We ran r2SCAN meta-GGA on an O atom (bonded to 1 In, 2 Ga and 1 Zn; 2.85 Å from the defect) at an O vacancy holding one H (charge -1; as H on metal; the missing O was bonded to 2 In, 1 Ga and 1 Zn; nearest metals In at 1.8 Å, Zn at 1.9 Å, Ga at 2.3 Å, In at 2.6 Å and Zn at 3.0 Å) in InGaZnO4 in the amorphous phase (remark: not checked against measurements; a learned potential made the glass; it may ionize in a larger cell; metals trap two of the electrons, and in HSE06 such forms are almost never as stable as charge +1; without the cell's charged background, about 0.2 eV higher per unit of positive charge; with the core hole its sign may differ) and found that its initial-state chemical shift of the O 1s binding energy from its mean in the defect-free film is 0.05 eV and its initial-state O 1s core-level shift (CLS) from the same atom's binding energy in the pristine structure is 0.15 eV.
When an O atom (bonded to 1 In and 3 Zn; 3.41 Å from the defect) at an O vacancy holding one H (charge +1; as H on metal; the missing O was bonded to 1 In and 3 Zn; nearest metals Zn at 2.1 Å, Zn at 2.2 Å, Zn at 2.4 Å, In at 2.4 Å and Zn at 3.1 Å) in amorphous In-Zn oxide (In:Zn = 1:5) is calculated with r2SCAN meta-GGA (remark: not checked against measurements; a learned potential made the glass; without the cell's charged background, about 0.2 eV higher per unit of positive charge; with the core hole its sign may differ), the initial-state chemical shift of the O 1s binding energy from its mean in the defect-free film is 0.06 eV and the initial-state O 1s core-level shift (CLS) from the same atom's binding energy in the pristine structure is -0.15 eV.
We ran r2SCAN meta-GGA on an O atom (bonded to 1 Ga and 3 Zn; 3.03 Å from the defect) at an O vacancy with one H 4.0 Å away (charge -1; as H on metal; the missing O was bonded to 1 Ga and 2 Zn; the metals nearest to the vacant site are Zn at 1.4 Å, Zn at 1.7 Å, Ga at 2.1 Å, Ga at 3.1 Å and Zn at 3.2 Å) in amorphous gallium zinc oxide with an atomic Ga:Zn ratio of 1:2 (remark: not checked against measurements; a learned potential made the glass; metals trap two of the electrons, and in HSE06 such forms are almost never as stable as charge +1; without the cell's charged background, about 0.2 eV higher per unit of positive charge; with the core hole its sign may differ) and found that its initial-state chemical shift of the O 1s binding energy from its mean in the defect-free film is 0.18 eV and its initial-state O 1s core-level shift (CLS) from the same atom's binding energy in the pristine structure is 0.01 eV.
When an O atom (bonded to 3 Ga and 1 Zn; to 3 Ga without the defect; 3.20 Å from the defect) at an O vacancy holding two H (charge +2; as one H on metal and a hydroxyl; the missing O was bonded to 1 In, 1 Ga and 1 Zn; nearest metals Ga at 2.1 Å, Zn at 2.2 Å, In at 2.7 Å, Ga at 2.8 Å and Zn at 3.1 Å) in In-Ga-Zn oxide (amorphous, 1:4:1 metal atomic ratio) is calculated with r2SCAN meta-GGA (remark: not checked against measurements; a learned potential made the glass; without the cell's charged background, about 0.2 eV higher per unit of positive charge; with the core hole its sign may differ), the initial-state chemical shift of the O 1s binding energy from its mean in the defect-free film is 0.93 eV and the initial-state O 1s core-level shift (CLS) from the same atom's binding energy in the pristine structure is 0.86 eV.
When an O atom (bonded to 2 In and 1 Ga; 2.50 Å from the defect) at interstitial H (charge +1; as a hydroxyl; nearest metals Zn at 2.3 Å, In at 2.4 Å, Ga at 2.6 Å, In at 2.6 Å and Ga at 2.8 Å) in In-Ga-Zn oxide (amorphous, 1:2:1 metal atomic ratio) is calculated with r2SCAN meta-GGA (remark: not checked against measurements; a learned potential made the glass; without the cell's charged background, about 0.2 eV higher per unit of positive charge; with the core hole its sign may differ), the initial-state chemical shift of the O 1s binding energy from its mean in the defect-free film is -0.20 eV and the initial-state O 1s core-level shift (CLS) from the same atom's binding energy in the pristine structure is 0.05 eV.
We ran r2SCAN meta-GGA on an O atom (bonded to 3 In and 1 Zn; 1.71 Å from the defect) at an O vacancy holding two H (charge +2; as one H on metal and a hydroxyl; the missing O was bonded to 4 In; nearest metals In at 1.9 Å, In at 2.4 Å, In at 2.5 Å, In at 2.9 Å and Zn at 3.5 Å) in amorphous indium zinc oxide with an atomic In:Zn ratio of 2:1 (remark: not checked against measurements; a learned potential made the glass; without the cell's charged background, about 0.2 eV higher per unit of positive charge; with the core hole its sign may differ) and found that its initial-state chemical shift of the O 1s binding energy from its mean in the defect-free film is -0.13 eV and its initial-state O 1s core-level shift (CLS) from the same atom's binding energy in the pristine structure is 0.10 eV.
When an O atom (bonded to 3 In; 3.56 Å from the defect) at interstitial H (charge -1; as H on metal; nearest metals Zn at 1.6 Å, In at 2.0 Å, In at 3.3 Å, In at 3.3 Å and Zn at 3.4 Å) in In-Ga-Zn oxide (amorphous, 5:1:6 metal atomic ratio) is calculated with r2SCAN meta-GGA (remark: not checked against measurements; a learned potential made the glass; usually not the lowest form at this charge; without the cell's charged background, about 0.2 eV higher per unit of positive charge; with the core hole its sign may differ), the initial-state chemical shift of the O 1s binding energy from its mean in the defect-free film is -0.17 eV and the initial-state O 1s core-level shift (CLS) from the same atom's binding energy in the pristine structure is 0.12 eV.
When an O atom (bonded to 4 In; 3.98 Å from the defect) at interstitial H (charge -1; as a hydroxyl; nearest metals Ga at 2.3 Å, Ga at 2.6 Å, In at 2.6 Å, In at 2.9 Å and Ga at 3.1 Å) in amorphous indium gallium oxide with an atomic In:Ga ratio of 1:1 is calculated with r2SCAN meta-GGA (remark: not checked against measurements; a learned potential made the glass; metals trap two of the electrons, and in HSE06 such forms are almost never as stable as charge +1; includes a lasting rearrangement of the glass; without the cell's charged background, about 0.2 eV higher per unit of positive charge; with the core hole its sign may differ), the initial-state chemical shift of the O 1s binding energy from its mean in the defect-free film is 0.35 eV and the initial-state O 1s core-level shift (CLS) from the same atom's binding energy in the pristine structure is 0.02 eV.
When an O atom (bonded to 3 In and 1 Zn; 2.95 Å from the defect) at an O vacancy with one H 3.3 Å away (charge -1; as H on metal; the missing O was bonded to 2 Ga and 1 Zn; the metals nearest to the vacant site are Ga at 1.6 Å, In at 2.0 Å, Ga at 2.2 Å, Zn at 3.3 Å and In at 3.7 Å) in In-Ga-Zn oxide (amorphous, 10:1:1 metal atomic ratio) is calculated with r2SCAN meta-GGA (remark: not checked against measurements; a learned potential made the glass; it may ionize in a larger cell; metals trap two of the electrons, and in HSE06 such forms are almost never as stable as charge +1; includes a lasting rearrangement of the glass; without the cell's charged background, about 0.2 eV higher per unit of positive charge; with the core hole its sign may differ), the initial-state chemical shift of the O 1s binding energy from its mean in the defect-free film is 0.42 eV and the initial-state O 1s core-level shift (CLS) from the same atom's binding energy in the pristine structure is 0.07 eV.
When an O atom (bonded to 2 In and 1 Ga; 3.20 Å from the defect) at interstitial H (charge +1; as a hydroxyl; nearest metals Ga at 2.5 Å, In at 2.9 Å, In at 2.9 Å, Ga at 3.0 Å and Ga at 3.2 Å) in amorphous indium gallium oxide with an atomic In:Ga ratio of 1:2 is calculated with r2SCAN meta-GGA (remark: not checked against measurements; a learned potential made the glass; the structure isn't a minimum in HSE06; without the cell's charged background, about 0.2 eV higher per unit of positive charge; with the core hole its sign may differ), the initial-state chemical shift of the O 1s binding energy from its mean in the defect-free film is -0.09 eV and the initial-state O 1s core-level shift (CLS) from the same atom's binding energy in the pristine structure is -0.04 eV.
We ran r2SCAN meta-GGA on an O atom (bonded to 3 Ga; 2.73 Å from the defect) at an O vacancy (charge 0; the missing O was bonded to 3 Ga; nearest metals Ga at 1.6 Å, Ga at 1.6 Å, Ga at 2.7 Å, Ga at 3.1 Å and Ga at 3.6 Å) in Ga2O3 in the amorphous phase (remark: not checked against measurements; a learned potential made the glass; with the core hole its sign may differ) and found that its initial-state chemical shift of the O 1s binding energy from its mean in the defect-free film is -0.50 eV and its initial-state O 1s core-level shift (CLS) from the same atom's binding energy in the pristine structure is -0.26 eV.
We ran r2SCAN meta-GGA on an O atom (bonded to 2 In and 1 Ga; 3.44 Å from the defect) at an O vacancy (charge 0; the missing O was bonded to 1 In, 1 Ga and 1 Zn; nearest metals In at 1.8 Å, Ga at 2.5 Å, Zn at 2.6 Å, Zn at 2.7 Å and In at 3.3 Å) in In-Ga-Zn oxide (amorphous, 3:2:1 metal atomic ratio) (remark: not checked against measurements; a learned potential made the glass; it may ionize in a larger cell; with the core hole its sign may differ) and found that its initial-state chemical shift of the O 1s binding energy from its mean in the defect-free film is 0.07 eV and its initial-state O 1s core-level shift (CLS) from the same atom's binding energy in the pristine structure is 0.05 eV.
We ran r2SCAN meta-GGA on an O atom (bonded to 4 In; 3.22 Å from the defect) at interstitial H (charge +1; as a hydroxyl; nearest metals Zn at 2.3 Å, In at 2.4 Å, In at 2.4 Å, In at 2.6 Å and In at 3.7 Å) in amorphous In-Zn oxide (In:Zn = 5:1) (remark: not checked against measurements; a learned potential made the glass; without the cell's charged background, about 0.2 eV higher per unit of positive charge; with the core hole its sign may differ) and found that its initial-state chemical shift of the O 1s binding energy from its mean in the defect-free film is 0.63 eV and its initial-state O 1s core-level shift (CLS) from the same atom's binding energy in the pristine structure is 0.10 eV.
When an O atom (bonded to 2 In and 2 Zn; 3.83 Å from the defect) at an O vacancy with one H 2.4 Å away (charge -1; as H on metal; the missing O was bonded to 2 In and 2 Zn; the metals nearest to the vacant site are In at 1.8 Å, Zn at 2.2 Å, In at 2.4 Å, Zn at 2.4 Å and Zn at 3.5 Å) in amorphous In-Zn oxide (In:Zn = 1:2) is calculated with r2SCAN meta-GGA (remark: not checked against measurements; a learned potential made the glass; it may ionize in a larger cell; metals trap two of the electrons, and in HSE06 such forms are almost never as stable as charge +1; without the cell's charged background, about 0.2 eV higher per unit of positive charge; with the core hole its sign may differ), the initial-state chemical shift of the O 1s binding energy from its mean in the defect-free film is 0.10 eV and the initial-state O 1s core-level shift (CLS) from the same atom's binding energy in the pristine structure is -0.04 eV.
We ran r2SCAN meta-GGA on an O atom (bonded to 1 In and 2 Ga; to 2 In and 1 Ga without the defect; 3.59 Å from the defect) at interstitial H (charge -1; as a hydroxyl; nearest metals Ga at 2.5 Å, Ga at 2.6 Å, Ga at 2.8 Å, Ga at 3.0 Å and Ga at 3.2 Å) in amorphous indium gallium oxide with an atomic In:Ga ratio of 1:5 (remark: not checked against measurements; a learned potential made the glass; metals trap two of the electrons, and in HSE06 such forms are almost never as stable as charge +1; includes a lasting rearrangement of the glass; without the cell's charged background, about 0.2 eV higher per unit of positive charge; with the core hole its sign may differ) and found that its initial-state chemical shift of the O 1s binding energy from its mean in the defect-free film is -0.09 eV and its initial-state O 1s core-level shift (CLS) from the same atom's binding energy in the pristine structure is 0.21 eV.
We ran r2SCAN meta-GGA on an O atom (bonded to 1 In and 3 Zn; to 3 Zn without the defect; 2.45 Å from the defect) at interstitial H (charge -1; as H on metal; nearest metals Zn at 1.6 Å, Zn at 1.7 Å, Zn at 2.8 Å, Zn at 3.1 Å and Zn at 3.2 Å) in amorphous indium zinc oxide with an atomic In:Zn ratio of 1:3 (remark: not checked against measurements; a learned potential made the glass; usually not the lowest form at this charge; includes a lasting rearrangement of the glass; without the cell's charged background, about 0.2 eV higher per unit of positive charge; with the core hole its sign may differ) and found that its initial-state chemical shift of the O 1s binding energy from its mean in the defect-free film is -0.36 eV and its initial-state O 1s core-level shift (CLS) from the same atom's binding energy in the pristine structure is -0.11 eV.
We ran r2SCAN meta-GGA on an O atom (bonded to 1 Ga and 3 Zn; 3.84 Å from the defect) at interstitial H (charge +1; as a hydroxyl; nearest metals Zn at 2.6 Å, Ga at 2.8 Å, In at 2.8 Å, In at 2.8 Å and Ga at 2.9 Å) in In-Ga-Zn oxide (amorphous, 2:1:3 metal atomic ratio) (remark: not checked against measurements; a learned potential made the glass; includes a lasting rearrangement of the glass; without the cell's charged background, about 0.2 eV higher per unit of positive charge; with the core hole its sign may differ) and found that its initial-state chemical shift of the O 1s binding energy from its mean in the defect-free film is 0.30 eV and its initial-state O 1s core-level shift (CLS) from the same atom's binding energy in the pristine structure is 0.17 eV.
When an O atom (bonded to 2 Ga and 1 Zn; 2.61 Å from the defect) at two interstitial H from a split H2 (charge 0; as one H on metal and a hydroxyl; the metals nearest to either H are Ga at 1.6 Å, Ga at 2.4 Å, Ga at 2.5 Å, Zn at 2.8 Å and Ga at 3.0 Å) in amorphous gallium zinc oxide with an atomic Ga:Zn ratio of 5:1 is calculated with r2SCAN meta-GGA (remark: not checked against measurements; a learned potential made the glass; with the core hole its sign may differ), the initial-state chemical shift of the O 1s binding energy from its mean in the defect-free film is -0.53 eV and the initial-state O 1s core-level shift (CLS) from the same atom's binding energy in the pristine structure is -0.63 eV.
We ran r2SCAN meta-GGA on an O atom (bonded to 3 In and 1 Ga; 3.20 Å from the defect) at an O vacancy with one H 2.8 Å away (charge -1; as H on metal; the missing O was bonded to 2 In, 1 Ga and 1 Zn; the metals nearest to the vacant site are In at 1.5 Å, In at 2.1 Å, Zn at 2.2 Å, Ga at 2.2 Å and Ga at 3.4 Å) in amorphous In-Ga-Zn oxide (In:Ga:Zn = 3:1:2) (remark: not checked against measurements; a learned potential made the glass; metals trap two of the electrons, and in HSE06 such forms are almost never as stable as charge +1; without the cell's charged background, about 0.2 eV higher per unit of positive charge; with the core hole its sign may differ) and found that its initial-state chemical shift of the O 1s binding energy from its mean in the defect-free film is 0.26 eV and its initial-state O 1s core-level shift (CLS) from the same atom's binding energy in the pristine structure is 0.07 eV.
We ran r2SCAN meta-GGA on an O atom (bonded to 1 In and 2 Zn; 3.25 Å from the defect) at an O vacancy holding one H (charge +1; as H on metal; the missing O was bonded to 1 In and 2 Zn; nearest metals Zn at 1.7 Å, Zn at 1.7 Å, Zn at 2.8 Å, In at 3.0 Å and In at 3.3 Å) in In-Ga-Zn oxide (amorphous, 1:1:4 metal atomic ratio) (remark: not checked against measurements; a learned potential made the glass; includes a lasting rearrangement of the glass; without the cell's charged background, about 0.2 eV higher per unit of positive charge; with the core hole its sign may differ) and found that its initial-state chemical shift of the O 1s binding energy from its mean in the defect-free film is -0.49 eV and its initial-state O 1s core-level shift (CLS) from the same atom's binding energy in the pristine structure is -0.24 eV.
We ran r2SCAN meta-GGA on an O atom (bonded to 2 Ga and 1 Zn; 3.78 Å from the defect) at an O vacancy holding one H (charge +1; as H on metal; the missing O was bonded to 1 In, 1 Ga and 2 Zn; nearest metals Zn at 1.9 Å, Zn at 2.0 Å, Ga at 2.4 Å, In at 2.4 Å and Zn at 2.9 Å) in In-Ga-Zn oxide (amorphous, 1:3:6 metal atomic ratio) (remark: not checked against measurements; a learned potential made the glass; without the cell's charged background, about 0.2 eV higher per unit of positive charge; with the core hole its sign may differ) and found that its initial-state chemical shift of the O 1s binding energy from its mean in the defect-free film is 0.17 eV and its initial-state O 1s core-level shift (CLS) from the same atom's binding energy in the pristine structure is -0.01 eV.
When an O atom (bonded to 1 In and 2 Ga; 3.98 Å from the defect) at interstitial H (charge -1; as H on metal; nearest metals In at 1.8 Å, In at 2.3 Å, Ga at 2.4 Å, Ga at 2.6 Å and Ga at 2.9 Å) in amorphous indium gallium oxide with an atomic In:Ga ratio of 3:1 is calculated with r2SCAN meta-GGA (remark: not checked against measurements; a learned potential made the glass; it may ionize in a larger cell; usually not the lowest form at this charge; without the cell's charged background, about 0.2 eV higher per unit of positive charge; with the core hole its sign may differ), the initial-state chemical shift of the O 1s binding energy from its mean in the defect-free film is -0.37 eV and the initial-state O 1s core-level shift (CLS) from the same atom's binding energy in the pristine structure is -0.10 eV.
When an O atom (bonded to 3 Ga; 2.77 Å from the defect) at an O vacancy holding one H (charge +1; as H on metal; the missing O was bonded to 2 Ga and 1 Zn; nearest metals Zn at 1.9 Å, Ga at 2.0 Å, Ga at 2.5 Å, Ga at 3.1 Å and Ga at 3.2 Å) in amorphous Ga-Zn oxide (Ga:Zn = 2:1) is calculated with r2SCAN meta-GGA (remark: not checked against measurements; a learned potential made the glass; without the cell's charged background, about 0.2 eV higher per unit of positive charge; with the core hole its sign may differ), the initial-state chemical shift of the O 1s binding energy from its mean in the defect-free film is 0.86 eV and the initial-state O 1s core-level shift (CLS) from the same atom's binding energy in the pristine structure is 0.31 eV.
We ran r2SCAN meta-GGA on an O atom (neighbours Ga at 1.98 Å (which has 4 O), Ga at 2.16 Å (6 O), In at 2.19 Å (6 O), In at 2.24 Å (5 O); 2.29 Å from the defect) at an O vacancy holding one H (charge +1; as H on metal; the missing O was bonded to 1 In and 2 Ga; nearest metals Ga at 1.8 Å, Ga at 2.0 Å, In at 2.6 Å, In at 3.3 Å and In at 3.3 Å) in amorphous indium gallium oxide with an atomic In:Ga ratio of 2:1 (remark: not checked against measurements; a learned potential made the glass; without the cell's charged background, about 0.2 eV higher per unit of positive charge; with the core hole its sign may differ) and found that its initial-state chemical shift of the O 1s binding energy from its mean in the defect-free film is 0.69 eV and its initial-state O 1s core-level shift (CLS) from the same atom's binding energy in the pristine structure is 0.26 eV.
When an O atom (bonded to 2 Ga and 1 Zn; 3.02 Å from the defect) at interstitial H (charge -1; as a hydroxyl; nearest metals Zn at 2.5 Å, Ga at 2.5 Å, Zn at 2.6 Å, Ga at 2.7 Å and Zn at 2.8 Å) in In-Ga-Zn oxide (amorphous, 1:1:2 metal atomic ratio) is calculated with r2SCAN meta-GGA (remark: not checked against measurements; a learned potential made the glass; metals trap two of the electrons, and in HSE06 such forms are almost never as stable as charge +1; includes a lasting rearrangement of the glass; without the cell's charged background, about 0.2 eV higher per unit of positive charge; with the core hole its sign may differ), the initial-state chemical shift of the O 1s binding energy from its mean in the defect-free film is 0.15 eV and the initial-state O 1s core-level shift (CLS) from the same atom's binding energy in the pristine structure is 0.02 eV.
When an O atom (bonded to 2 In and 1 Ga; 2.77 Å from the defect) at an O vacancy holding one H (charge +1; as H on metal; the missing O was bonded to 4 In; nearest metals In at 2.1 Å, In at 2.3 Å, In at 2.5 Å, In at 2.6 Å and Ga at 3.3 Å) in amorphous In-Ga-Zn oxide (In:Ga:Zn = 4:1:1) is calculated with r2SCAN meta-GGA (remark: not checked against measurements; a learned potential made the glass; without the cell's charged background, about 0.2 eV higher per unit of positive charge; with the core hole its sign may differ), the initial-state chemical shift of the O 1s binding energy from its mean in the defect-free film is 0.30 eV and the initial-state O 1s core-level shift (CLS) from the same atom's binding energy in the pristine structure is 0.07 eV.
When an O atom (bonded to 4 Zn; 3.61 Å from the defect) at an O vacancy with one H 2.5 Å away (charge -1; as H on metal; the missing O was bonded to 1 Ga and 3 Zn; the metals nearest to the vacant site are Ga at 1.6 Å, Zn at 1.6 Å, Zn at 1.7 Å, Zn at 2.5 Å and Ga at 3.2 Å) in amorphous gallium zinc oxide with an atomic Ga:Zn ratio of 1:5 is calculated with r2SCAN meta-GGA (remark: not checked against measurements; a learned potential made the glass; metals trap two of the electrons, and in HSE06 such forms are almost never as stable as charge +1; without the cell's charged background, about 0.2 eV higher per unit of positive charge; with the core hole its sign may differ), the initial-state chemical shift of the O 1s binding energy from its mean in the defect-free film is 0.19 eV and the initial-state O 1s core-level shift (CLS) from the same atom's binding energy in the pristine structure is -0.20 eV.
We ran r2SCAN meta-GGA on an O atom (bonded to 2 Ga and 1 Zn; to 2 Ga without the defect; 3.22 Å from the defect) at an O vacancy holding two H (charge +2; as one H on metal and a hydroxyl; the missing O was bonded to 2 Ga and 1 Zn; nearest metals Ga at 1.5 Å, Zn at 2.4 Å, Ga at 2.5 Å, Zn at 3.1 Å and Zn at 3.3 Å) in amorphous Ga-Zn oxide (Ga:Zn = 1:1) (remark: not checked against measurements; a learned potential made the glass; without the cell's charged background, about 0.2 eV higher per unit of positive charge; with the core hole its sign may differ) and found that its initial-state chemical shift of the O 1s binding energy from its mean in the defect-free film is 0.45 eV and its initial-state O 1s core-level shift (CLS) from the same atom's binding energy in the pristine structure is 1.29 eV.
We ran r2SCAN meta-GGA on an O atom (bonded to 2 In and 1 Ga; 2.72 Å from the defect) at an O vacancy (charge 0; the missing O was bonded to 2 In, 1 Ga and 1 Zn; nearest metals Zn at 1.4 Å, In at 1.8 Å, In at 2.3 Å, Ga at 2.7 Å and Ga at 3.8 Å) in In-Ga-Zn oxide (amorphous, 2:3:1 metal atomic ratio) (remark: not checked against measurements; a learned potential made the glass; with the core hole its sign may differ) and found that its initial-state chemical shift of the O 1s binding energy from its mean in the defect-free film is -0.24 eV and its initial-state O 1s core-level shift (CLS) from the same atom's binding energy in the pristine structure is 0.19 eV.
We ran r2SCAN meta-GGA on an O atom (bonded to 4 In; 3.23 Å from the defect) at interstitial H (charge -1; as H on metal; nearest metals In at 1.7 Å, Ga at 2.4 Å, Ga at 2.9 Å, In at 2.9 Å and In at 3.2 Å) in In-Ga-Zn oxide (amorphous, 3:1:1 metal atomic ratio) (remark: not checked against measurements; a learned potential made the glass; usually not the lowest form at this charge; without the cell's charged background, about 0.2 eV higher per unit of positive charge; with the core hole its sign may differ) and found that its initial-state chemical shift of the O 1s binding energy from its mean in the defect-free film is 0.23 eV and its initial-state O 1s core-level shift (CLS) from the same atom's binding energy in the pristine structure is 0.00 eV.
When an O atom (bonded to 3 In and 1 Zn; 2.94 Å from the defect) at an O vacancy with one H 2.6 Å away (charge -1; as H on metal; the missing O was bonded to 1 In, 1 Ga and 2 Zn; the metals nearest to the vacant site are Ga at 1.6 Å, In at 1.7 Å, Zn at 2.2 Å, Zn at 2.3 Å and Zn at 3.6 Å) in In-Ga-Zn oxide (amorphous, 2:1:1 metal atomic ratio) is calculated with r2SCAN meta-GGA (remark: not checked against measurements; a learned potential made the glass; metals trap two of the electrons, and in HSE06 such forms are almost never as stable as charge +1; without the cell's charged background, about 0.2 eV higher per unit of positive charge; with the core hole its sign may differ), the initial-state chemical shift of the O 1s binding energy from its mean in the defect-free film is -0.14 eV and the initial-state O 1s core-level shift (CLS) from the same atom's binding energy in the pristine structure is -0.23 eV.